First-principles data

With r²SCAN, we obtain for Mg at the coincidence-lattice interface between Ru(0001) and Al-terminated α-Al2O3(0001) (minimum-energy site, areal solute density 1/0.76 nm⁻², commensurate 3:1 surface cells, θ = 30°, ε(Al2O3) = -1.6%, -1.6%) (remark: an idealized interface, with no sites tried inside the Al2O3) a d_min(Mg-O) at the Mg solute of 2.06 Å, a d_min(Mg-Al) at the Mg solute of 2.59 Å, a d_min(Mg-Ru) at the Mg solute of 2.65 Å and a volume of the Voronoi polyhedron around the Mg solute of 14.0 Å3.